- ordered Hf0.5Ti0.5Ir (Imma): DFT (PBEsol) polycrystalline P-wave velocity 4.405 km/s, polycrystalline shear wave velocity 2.019 km/s, Debye characteristic temperature from elastic data 269.7 K
- YLa2Sc (P4/mmm): PET-OMAD-S (machine-learned potential) (remark: doubtful: it relaxed to a cell whose proportions differ from the given one's by over 8%) formation enthalpy 0.15 eV/atom
- Cs2SI2Cl2Br2 (Fmmm): DFT (PBEsol) cell volume per atom 33.4 A^3/atom
- InGaAlSb3 (P3m1): N12 cell volume per atom 30.6 A^3/atom
- AuInSn2 (P4mm): r2SCAN+D3(BJ)-ATM near-Fermi-level density of states (DOS, window half-width ≈ 0.2 eV) 0.401 states/eV per atom
- Mn2EuP2 (P-3m1): DFT (r2SCAN) near-Fermi-level density of states (DOS, window half-width ≈ 0.2 eV) 0.793 states/eV per atom, DOS spin polarization near EF 35.15 %, maximum local spin moment 6.845 μB
- In3AlN2PAs (P1), uniaxial [001] strain of -3%, laterally clamped: hybrid DFT (HSE06) (remark: without LO-TO splitting) maximum zone-center phonon frequency (no LO-TO splitting) 691 cm^-1
- GaCl2Br (C2/m), under 1.5 GPa: r2SCAN+D3(BJ) minimum optical phonon frequency ω_min at the Γ point (imaginary modes negative) 28.37 cm^-1